Task: estimate the DFT (PBEsol) result for ZnPt$_3$ [P4/mmm, no. 123].
Answer: basal-plane ρλ 5.823 10⁻¹⁶ Ω m² and ρ × λ parallel to the c axis 13.06 10⁻¹⁶ Ω m²

Q: What does optB88-vdW give for SnPb$_3$SeTe$_3$ [P4/mmm, no. 123] (+2% equibiaxial strain in (001)) (remark: without LO-TO splitting)?
A: The maximum zone-center phonon frequency (no LO-TO splitting) is 114 1/cm.

Q: What does DFT (PBEsol) give for Zn$_2$Zr$_2$CdMg [Imma, no. 74]?
A: The V/N is 19 Å³/atom.

Task: estimate the HISS result for rock-salt InAs (-2% equibiaxial strain in (001)).
Answer: calculated bandgap energy 0.0 eV
Experimentally, unstrained InAs (zinc blende, F-43m) has a band gap of 0.36 eV.